First-principles data

Sc2AsPSe8 (P1); MVS (remark: doubtful); effective mass of electrons 0.75 m_e
CsFeF6 (R-3m, no. 166); PBEsol+U; effective mass of electrons 2.57 m_e